Boltzmann equation in the hybrid HSE06+D3 gives Bi10Te3 (space group R-3m, no. 166) (remark: relaxed again to a c axis 7% shorter than its try's) an off-diagonal share of the lattice thermal conductivity at room temperature in an HSE06 BTE calculation of 7.23 % and a mean fractional phonon linewidth ⟨Γ/ω⟩ at room temperature from HSE06 of 1.3 %.

Boltzmann equation in the hybrid HSE06+D3 gives α-oxovanadium(IV) sulfate (space group P4/n, no. 85) an off-diagonal share of the lattice thermal conductivity at room temperature in an HSE06 BTE calculation of 2.01 % and a mean frequency-normalised phonon linewidth at room temperature from HSE06 Boltzmann transport of 1.03 %.

Boltzmann equation in the hybrid HSE06 gives SnPN3 (space group P2_1, no. 4) an off-diagonal share of the lattice thermal conductivity at room temperature in an HSE06 BTE calculation of 0.70 %, a maximum-to-minimum directional phonon thermal conductivity ratio at room temperature from HSE06 of 1.42, a HSE06 lattice thermal conductivity along the least conductive direction at room temperature of 11.3 W/(m·K), a mean fractional phonon linewidth ⟨Γ/ω⟩ at room temperature from HSE06 of 1.1 % and an average lattice thermal conductivity at room temperature from the Boltzmann transport equation (HSE06) of 13.77 W/(m·K).

Boltzmann equation in the hybrid HSE06 gives SrMg2Ga2N4 (space group Cm, no. 8) an off-diagonal share of the lattice thermal conductivity at room temperature in an HSE06 BTE calculation of 1.98 %, a ratio of κ_L along the most conductive direction to that along the least conductive at room temperature (Boltzmann transport, HSE06) of 2.00, a lattice contribution to the thermal conductivity at room temperature, minimized over direction (Boltzmann equation, HSE06 hybrid functional) of 6.56 W/(m·K), a mean frequency-normalised phonon linewidth at room temperature from HSE06 Boltzmann transport of 1.19 % and an average lattice thermal conductivity at room temperature (HSE06) of 9 W/(m·K).

Boltzmann equation in the hybrid HSE06 predicts that Ca4SiN4 (space group P2_1/c, no. 14) has an off-diagonal share of the lattice thermal conductivity at room temperature in an HSE06 BTE calculation of 17.11 %, a ratio of κ_L along the most conductive direction to that along the least conductive at room temperature (Boltzmann transport, HSE06) of 1.49, a lattice contribution to the thermal conductivity at room temperature, minimized over direction (Boltzmann equation, HSE06 hybrid functional) of 2.83 W/(m·K), a mean frequency-normalised phonon linewidth at room temperature from HSE06 Boltzmann transport of 1.88 % and an average lattice thermal conductivity at room temperature (HSE06) of 3.36 W/(m·K).

Boltzmann equation in the hybrid HSE06 predicts that Y2ScN3 (space group P-3m1) has an off-diagonal share of the lattice thermal conductivity at room temperature in an HSE06 BTE calculation of 3.78 %, a maximum-to-minimum directional phonon thermal conductivity ratio at room temperature from HSE06 of 1.06, a HSE06 lattice thermal conductivity along the least conductive direction at room temperature of 12.04 W/(m·K), a mean fractional phonon linewidth ⟨Γ/ω⟩ at room temperature from HSE06 of 2.0 % and an average lattice thermal conductivity at room temperature from the Boltzmann transport equation (HSE06) of 12.53 W/(m·K).

Boltzmann equation in the hybrid HSE06 predicts that BaMg3GeN4 (space group Cm, no. 8) has an off-diagonal share of the lattice thermal conductivity at room temperature in an HSE06 BTE calculation of 3.07 %, a ratio of κ_L along the most conductive direction to that along the least conductive at room temperature (Boltzmann transport, HSE06) of 2.15, a lattice contribution to the thermal conductivity at room temperature, minimized over direction (Boltzmann equation, HSE06 hybrid functional) of 4.79 W/(m·K), a mean frequency-normalised phonon linewidth at room temperature from HSE06 Boltzmann transport of 1.35 % and an average lattice thermal conductivity at room temperature (HSE06) of 7 W/(m·K).

Boltzmann equation in the hybrid HSE06 gives Sm2(CN2)3 (space group C2/m, no. 12) an off-diagonal share of the lattice thermal conductivity at room temperature in an HSE06 BTE calculation of 2.87 %, a ratio of κ_L along the most conductive direction to that along the least conductive at room temperature (Boltzmann transport, HSE06) of 2.05, a lattice contribution to the thermal conductivity at room temperature, minimized over direction (Boltzmann equation, HSE06 hybrid functional) of 5.27 W/(m·K), a mean frequency-normalised phonon linewidth at room temperature from HSE06 Boltzmann transport of 1.94 %, an average lattice thermal conductivity at room temperature from the Boltzmann transport equation (HSE06) of 7.52 W/(m·K) and a directionally averaged HSE06 κ_L at room temperature with 20 nm grains of 3.04 W/(m·K).